Simulation summary

According to DFT-PBEsol, Ag2Al2S3Te (C2) has a total (electronic + ionic) dielectric constant of 9. At the HSE03 level, the (0001) surface plane of Mg₃Sc₃Y (P6₃/m) (5.2 Å thin film) shows a calculated band gap of 0.0 eV. At the r2SCAN+SOC level, Cu₂GaHf₂ (P4/mbm) shows a density of states within about 0.2 eV of the Fermi energy of 0.482 states/eV per atom. According to DFT-PBEsol, the (100) surface plane of CuLuO₃ (Pnma) (12.2 Å thin film) has a specific surface energy of 1.1 J m⁻². According to SevenNet-l3i5 (machine-learned potential), CoNi₄Pt₂ (R3m) has a C44 of 67.86 GPa, a Poisson's ratio (Voigt–Reuss–Hill average) of 0.354, a vL (polycrystal) of 4.983 km s⁻¹, a transverse elastic wave velocity in the polycrystal of 2.365 km s⁻¹ and a θD^el of 340.9 K. At the PET-OMat-S+D3(BJ) (machine-learned potential) level, a neutral As-on-P antisite (site 3 of 3) in Al8P6AsSb (Amm2) (32-atom cell, from the pure elements) shows a ΔEf of 0.3 eV. According to hybrid DFT (HSE06), the (010) surface plane of Fe₂NiPdPt₂ (Cm) (5.7 Å thin film) (remark: doubtful: it includes the strain energy of another functional's geometry) has a specific surface energy of 1.9 J m⁻². According to PBEsol+DMFT, a neutral O vacancy defect (site 1 of 2) in Mg₅NiO₆ (C2/m) (36 atoms per supercell) has a largest lasting magnetic moment of any d shell in the paramagnetic regime of 1.899 μ_B and a max. instantaneous d moment of 1.926 μ_B. At the HSEsol level, ordered Ta₀.₂Nb₀.₈ (I4/m) shows a density of states within about 0.4 eV of the Fermi energy of 1.134 states/eV per atom. At the DFT (r2SCAN) level, a neutral Mg vacancy defect (next to 7 Cu, 1 Ir and 6 Mg) in Cu₂IrMg₃ (P3̄m1) (48 atoms per supercell) (remark: doubtful: the result may have an error that comes from the set-up or the analysis) shows an average displacement of first-nearest-neighbor atoms away from the defect site of -0.271 Å. At the hybrid DFT (HSE06) level, the (100) surface plane of alpha-FSY (P4/nmm) (20.5 Å thin film) shows a calculated Eg (direct) of 2.457 eV. At the PET-OMat-S (machine-learned potential) level, CoNi₃Pt₃ (R3m) shows a bulk modulus B of 214 GPa.